Computed values

We ran rev-vdW-DF2 on the elementary step CCHC(O)CHC* + * → CCHCO* + CHC* on Ru(0001) (remark: not checked against measurements) and found that its reaction energy E_rxn, non-interacting separate adsorbates is 0.15 eV.
We ran rev-vdW-DF2//r2SCAN+rVV10 on the reaction O-H* + Ru(cymene)(chd) → O-Ru(cymene)(chd·H)* (Ru(cymene)(chd) = (1,3-cyclohexadiene)(p-cymene)ruthenium) at a full inhibitor layer of acetic acid (bound by AcOH + OH* → C2H3O2* + H2O; 0.7 per nm²) on methyl-terminated amorphous SiO₂ with residual OH (2.8 Si-CH₃ and 1.4 OH per nm²), a model of SiOCH (1.45 nm² supercell) (remark: not checked against measurements; one patch of a glass that a learned potential made; the slab may have a lower form) and found that its E(adsorbed products) − E(separated reactants) is -0.06 eV.